{"formula": "CuBiSCl2", "sg": "Cmcm", "xc": "r2SCAN", "bulk modulus [GPa]": 46}